Computed values

According to RPBE//r²SCAN+rVV10, the reaction Si-O-H* + SiH(NMe2)3 → Si-O-SiH(NMe2)2* + HNMe2 (next cycle's ligand exchange; following O-H* + SiCl4 → O-SiCl3* + HCl and then O-SiCl3* + H2O → O-SiCl2(OH)* + HCl and then O-SiCl2(OH)* + H2O → O-SiCl(OH)2* + HCl and then O-SiCl(OH)2* + H2O → O-Si(OH)3* + HCl; the grafted Si is bonded to one O of the surface) on SiO2(101) (α-cristobalite, 4.9 single silanols/nm²) (A_cell = 1.63 nm²) (remark: r2SCAN+rVV10 missed its lab check on barriers) has an intrinsic activation energy (adsorbed state to transition state) of 0.56 eV, a ΔE‡ relative to separated reactants of 0.90 eV, a backward activation energy from the adsorbed product complex of 1.27 eV and an overall Ea (max. rise from any state to a later state, incl. desorption) of 0.90 eV.
At the r²SCAN+rVV10 level, the reaction Si-H* + Ti(C5Me5)(OMe)3 → Si-Ti(C5Me5)(OMe)2* + MeOH (ligand exchange on a hydrogen-ended surface) on Si(100)-(2×1):H (one H per dimer atom) (A_cell = 1.18 nm²) (remark: not checked against measurements; the saddle may be that of another motion) shows an intrinsic activation energy (adsorbed state to transition state) of 1.22 eV, a ΔE‡ relative to separated reactants of 0.49 eV, a backward activation energy from the adsorbed product complex of 0.06 eV and an overall Ea (max. rise from any state to a later state, incl. desorption) of 1.39 eV.
At the HSE06-D3(BJ)//r²SCAN+rVV10 with a ωB97M-V cluster correction level, the reaction SnH2* → Sn* + H2(g) (elimination from an adsorbed fragment; the group's H leaves with one of its own H atoms) bridging neighbouring atoms of two dimers in one row (Ge and Ge) on H-terminated Ge(001)-(2×1) except at the reaction site (in-plane supercell area 2.56 nm²) (remark: not checked against measurements) shows a forward reaction barrier, Ea,fwd of 1.85 eV and a backward barrier from the adsorbed products of 1.45 eV.
At the r²SCAN+rVV10 level, the ligand transfer F* + Al(C2H5)3 → C2H5* + AlF(C2H5)2, which hands C2H5 to a top In atom (originally bonded to 6 F) on InF3 (01-12) surface (1.17 nm² slab cell) (remark: this method missed its lab check on barriers; a lower path may exist; the saddle may be that of another motion) shows a barrier height measured from the adsorbed state of 0.56 eV, an energy of the transition state relative to the isolated reactants of -1.76 eV and a backward barrier from the adsorbed product state of 0.57 eV.
According to rev-vdW-DF2//r²SCAN+rVV10, the etch step CF4(g) → CF2 (on 1 O) + 2 F (each on 1 Al), with the surface's O-Al formed, and O-Al parted (CF4 breaking its C-F bond) on bare α-Al2O3(0001) (1.37 nm² cell) (remark: not checked against measurements) has a barrier height measured from the adsorbed state of 1.61 eV, an energy of the transition state relative to the isolated reactants of 1.30 eV, a transition-state energy relative to the final state, ETS − EFS of 3.73 eV and an overall activation barrier (maximum energy increase from any state to a subsequent one) of 1.61 eV.
According to RPBE//r²SCAN+rVV10, the ligand transfer F* + TiCl4 → Cl* + TiFCl3, which hands Cl to the added Al atom (originally bonded to 5 F; already with 2 Cl in place of as many F) on α-AlF3(01-12) with one added AlF3 unit (1.92 nm² cell) (remark: r2SCAN+rVV10 missed its lab check on barriers; a higher saddle may lie on the way; a lower path may exist; other bonds change too; the barrier may be largely the molecule's release from another site) has a barrier height measured from the adsorbed state of 0.54 eV, an energy of the transition state relative to the isolated reactants of 0.57 eV and a backward barrier from the adsorbed product state of 0.42 eV.
According to RPBE//r²SCAN+rVV10, the reaction C(CH3)3* → H* + CH2C(CH3)2(g) (β-hydride elimination; the group's β H atom goes to the As atom that bore the alkyl) at the two atoms of one dimer (As-C(CH3)3 and bare As) on otherwise clean (001) surface of GaAs in the β2(2×4) structure (topmost dimer, cell area 2.55 nm²) (remark: not checked against measurements; a higher saddle may lie on the way; a lower path may exist; other bonds change too; the saddle covers only part of the step; the surface rearranged as it relaxed) has a forward reaction barrier, Ea,fwd of 1.28 eV and a backward barrier from the adsorbed products of 0.46 eV.
At the ωB97M-V//r²SCAN+rVV10 level, the ligand transfer F* + HI → I* + HF, which hands I to a top Hf atom (originally bonded to 6 F) on amorphous HfF4 (1.39 nm² cell) (remark: r2SCAN+rVV10 missed its lab check on barriers; one site of one small amorphous model) shows a barrier height measured from the adsorbed state of 0.69 eV, an energy of the transition state relative to the isolated reactants of 0.23 eV, a backward barrier from the adsorbed product state of 0.39 eV and an overall activation barrier including product desorption (maximum energy increase from any state to a subsequent one) of 0.76 eV.
According to r²SCAN+rVV10, the reaction Hf-O + H2 → Hf-H + H-O of one molecule with one Hf-O bond in amorphous-phase Hf2Si2O5N2 (at the bond giving the lowest saddle point located) (remark: barely checked against measurements; a learned potential made the glass; probably about 0.2 eV too low, to judge by coupled cluster on molecules; the search is unsure in glasses with a metal; the attacked bond doesn't fully break; a higher saddle may lie on the way) has a barrier to reaction from the molecule's energetically most favourable state beside the bond of 0.91 eV.
At the RPBE//r²SCAN+rVV10 level, the etch step *RhF3 + *F → RhF4(g) (the Rh is an adatom, and takes F from the terrace) on Rh(111) at a terrace loading of 1.0 F/nm² (0.99 nm² slab cell) (remark: not checked against measurements; a higher saddle may lie on the way; its electronic state is in doubt; r2SCAN+rVV10's magnetism here may be an artefact; the initial surface has a lower form) shows a ΔE‡ of 0.28 eV.
According to RPBE//r²SCAN+rVV10, the reaction O-H* + InMe3 → O-InMe2* + CH4 (first ligand exchange) on 4H-SiC(0001) with a monolayer of OH bonded atop the surface Si atoms, one per Si (A_cell = 0.98 nm²) (remark: r2SCAN+rVV10 missed its lab check on barriers; on the hexagonally stacked one of this polytype's two terraces) has an intrinsic activation energy (adsorbed state to transition state) of 0.81 eV, a ΔE‡ relative to separated reactants of 1.16 eV, a backward activation energy from the adsorbed product complex of 1.87 eV and an overall Ea (max. rise from any state to a later state, incl. desorption) of 1.16 eV.
At the HSE06-D3(BJ)//r²SCAN+rVV10 level, the etch step F2(g) → F (on a further Ge and a further Si) + F (on the site's own Si), with the surface's Ge-Si parted (the first reaction of F2 near the Si-Ge dimer bond of (*Ge)2(*GeF)SiF) on Si0.5Ge0.5(100)(2×1) with one F per dimer atom (near the site: one Ge atom starts bonded to F at 1.74, Si at 2.40, Si at 2.41, Si at 2.46 Å, 1.22 nm² cell) (remark: r2SCAN+rVV10 missed its lab check on barriers; another bond may react more easily; one random arrangement of the alloy; the saddle may be that of another motion) shows a barrier height measured from the adsorbed state of -0.02 eV, an energy of the transition state relative to the isolated reactants of -0.02 eV, a transition-state energy relative to the final state, ETS − EFS of 6.59 eV and an overall activation barrier (maximum energy increase from any state to a subsequent one) of 0.00 eV.
At the rev-vdW-DF2//r²SCAN+rVV10 level, the ligand transfer Cl* + Hacac → acac* + HCl, which hands acac to a top La atom (originally bonded to 8 Cl) on LaCl3 (10-10) surface (1.96 nm² slab cell) (remark: r2SCAN+rVV10 missed its lab check on barriers; a lower path may exist) shows a barrier height measured from the adsorbed state of 0.76 eV, an energy of the transition state relative to the isolated reactants of -0.42 eV, a backward barrier from the adsorbed product state of 0.05 eV and an overall activation barrier including product desorption (maximum energy increase from any state to a subsequent one) of 0.96 eV.
According to RPBE//r²SCAN+rVV10, the etch step *Ti + *OH + HI(g) → *Ti-I + H2O(g) (HI turning OH into H2O) on anatase TiO2(001) hydroxylated to 4.7 terminal OH per nm² (1.28 nm² slab cell) (remark: not checked against measurements; a barrierless path may exist; a higher saddle may lie on the way; the saddle covers only a later part of the step; the saddle may be that of another motion) has a ΔE‡ relative to the initial state of 0.29 eV and an energy of the transition state relative to the isolated reactants of 0.25 eV.
According to rev-vdW-DF2//r²SCAN+rVV10, the etch step CH2F2(g) → CH2F (on 1 As) + F (on 1 Ga) (CH2F2 breaking its C-F bond) on bare (110) surface of In0.5Ga0.5As (A_cell = 1.46 nm²) (remark: not checked against measurements; the alloy is an ordered stand-in) has a barrier height ΔE‡ above the adsorbed pre-reaction complex of 0.81 eV, an E(TS) − E(separated reactants) of 0.51 eV, a back-reaction barrier of 1.40 eV and an overall reaction barrier, taken as the greatest climb from any state to one after it of 0.81 eV.
At the RPBE//r²SCAN+rVV10 level, the reaction B(C2H5)3(g) → B(C2H5)2* + C2H5* (dissociative adsorption; B(C2H5)2 goes to the N atom and C2H5 to the Ga atom) at two bonded surface atoms (bare Ga and bare N) on clean GaN(11-20) (1.14 nm² cell) (remark: r2SCAN+rVV10 missed its lab check on barriers) shows an intrinsic activation energy (adsorbed state to transition state) of 0.44 eV, a ΔE‡ relative to separated reactants of 0.63 eV, an energy barrier in the reverse direction of 1.17 eV and an overall Ea (max. rise from any state to a later state) of 0.63 eV.
According to RPBE//r²SCAN+rVV10, the reaction AlCl3 → AlCl2* + Cl* (dissociative adsorption) on Al(111) surface, no adsorbates or surface termination groups (in-plane supercell area 1.10 nm²) (remark: r2SCAN+rVV10 missed its lab check on barriers) has a ΔE‡ (from the adsorbed state) of 0.35 eV, an apparent activation energy (TS relative to the separated reactants) of -0.07 eV and a reverse barrier height Eb,rev of 0.00 eV.
At the rev-vdW-DF2//r²SCAN+rVV10 level, the reaction Si2H6 → SiH3* + SiH3* (dissociative adsorption) on Cu(111) surface, no adsorbates or surface termination groups (in-plane supercell area 0.88 nm²) (remark: r2SCAN+rVV10 missed its lab check on barriers; the saddle may be that of another motion) shows a ΔE‡ (from the adsorbed state) of 0.13 eV, an apparent activation energy (TS relative to the separated reactants) of -0.72 eV, a reverse barrier height Eb,rev of -0.01 eV and an effective energy barrier (largest climb from any state to any later state on the path) of 0.14 eV.
At the HSE06-D3(BJ)//r²SCAN+rVV10 level, the reaction N-GaMe2* + N2H4 → N-GaMe(NHNH2)* + CH4 (co-reactant's ligand exchange; following N-H* + GaMe3 → N-GaMe2* + CH4; the grafted Ga is bonded to one N and one NH2 of the surface) on β-Si3N4(0001) slab with 6.0 NH2 and 6.0 NH surface sites per nm² (A_cell = 1.50 nm²) (remark: r2SCAN+rVV10 missed its lab check on barriers) shows an intrinsic activation energy (adsorbed state to transition state) of 1.57 eV, a ΔE‡ relative to separated reactants of 1.01 eV and a barrier for the reverse step from an intermediate of 2.03 eV.
According to HSE06-D3(BJ)//r²SCAN+rVV10, the ligand transfer O* + BF3 → O-BF2* + F*, which hands F to a top Ga atom (originally bonded to 3 O) on bare β-Ga2O3(010) (1.37 nm² cell) (remark: not checked against measurements; the surface is metastable, as it has a lower form) has a barrier height measured from the adsorbed state of 0.23 eV, an energy of the transition state relative to the isolated reactants of -2.16 eV and a transition-state energy relative to the final state, ETS − EFS of 0.54 eV.
At the rev-vdW-DF2//r²SCAN+rVV10 level, the reaction NH3 → NH2* + H* (dissociative adsorption) on Nb(110) surface, no adsorbates or surface termination groups (in-plane supercell area 1.23 nm²) (remark: r2SCAN+rVV10 missed its lab check on barriers) shows a ΔE‡ (from the adsorbed state) of 0.63 eV, an apparent activation energy (TS relative to the separated reactants) of -0.35 eV and a reverse barrier height Eb,rev of 1.88 eV.
At the r²SCAN+rVV10 level, the reaction InCH3(g) + H* → InH(CH3)* (insertion in a surface bond) at a surface Al atom on H-covered AlN(0001) (H on three top atoms in four, 1.00 nm² cell) (remark: not checked against measurements; a lower path may exist) shows a ΔE‡ (from the adsorbed state) of 1.70 eV and an apparent activation energy (TS relative to the separated reactants) of -1.04 eV.
At the rev-vdW-DF2//r²SCAN+rVV10 level, the ligand transfer F* + AlCl(CH3)2 → CH3* + AlFCl(CH3), which hands CH3 to a top La atom (originally bonded to 9 F; already with 2 CH3 in place of as many F) on LaF3 (0001) surface (1.33 nm² slab cell) (remark: r2SCAN+rVV10 missed its lab check on barriers; a higher saddle may lie on the way) shows a barrier height measured from the adsorbed state of 2.03 eV, an energy of the transition state relative to the isolated reactants of 0.47 eV and a backward barrier from the adsorbed product state of 1.20 eV.
According to RPBE//r²SCAN+rVV10, the etch step HF(g) → F (on 1 Ga) + H (on 1 P) (HF splitting its H-F bond, starting over Ga and P) on bare GaP(110) surface (1.25 nm² slab cell) (remark: not checked against measurements) has a barrier height measured from the adsorbed state of 0.18 eV, an energy of the transition state relative to the isolated reactants of -0.09 eV and a transition-state energy relative to the final state, ETS − EFS of 0.50 eV.